Calculated properties

Task: estimate the DFT-PBEsol result for CaYAgAl [F-43m, No. 216].
Answer: elastic stiffness constant C44 44.58 GPa, isotropic Poisson ratio (VRH) 0.303, vL (polycrystal) 4.448 km s⁻¹, isotropic aggregate VS 2.366 km s⁻¹ and Debye temperature from elastic constants 274.0 K

Task: estimate the PET-OMat-S (machine-learned potential) result for Te substituting for Sb (next to 4 In) in In5AlP3Sb3 [Cm] (1 in 9).
Answer: substitution energy E_sub -0.5 eV

Task: estimate the DFT (LDA) result for cadmium on the copper site (Cd_Cu) in CuSn2S4 [I41/amd, No. 141] (1 out of 4) (remark: doubtful: it includes the strain energy of another functional's geometry).
Answer: substitution energy E_sub 0.0 eV

Task: estimate the hybrid DFT (HSE06) result for the (0 0 1) surface plane of Pb2PdCl6 [P21/c, No. 14] (t_film = 12.1 Å).
Answer: IP 7.4 eV

Q: What does DFT (LDA) give for TiMo2S6 [Cm, No. 8] (remark: doubtful: it includes the strain energy of another functional's geometry)?
A: The ΔEf is -1.2 eV/atom.

Q: What does DFT-PBEsol give for a neutral interstitial helium atom (He_i) in Rb2NbCl6 [Fm-3m, No. 225] (36-atom supercell)?
A: The near-Fermi-level density of states (DOS, window half-width ≈ 0.4 eV) is 0.748 states/eV per atom.

Task: estimate the hybrid DFT (HSE06) result for Ir2Rh [Immm, No. 71].
Answer: near-Fermi-level density of states (DOS, window half-width ≈ 0.2 eV) 0.725 states/eV per atom and ⟨vF⟩ 6.782 10⁵ m/s

Task: estimate the DFT (r2SCAN) result for the (0 1 0) surface plane of TaPt2Se3Te3 [Cm, No. 8] (t_film = 3.8 Å).
Answer: E_vac − EF 5.5 eV